Simulation summary

* beta-YDS (No. 12): DFT (r2SCAN) formation energy from the elements -3.50 eV per atom
* Pt$_2$Si$_3$ (No. 194): DFT (r2SCAN) formation energy from the elements -0.54 eV per atom
* Hf$_{15}$SiO$_{32}$ (No. 1): hybrid DFT (HSE06) formation energy from the elements -3.54 eV per atom
* Sc$_2$Mn$_{12}$GaGe$_{11}$ (No. 187): DFT (r2SCAN) formation energy from the elements -0.28 eV per atom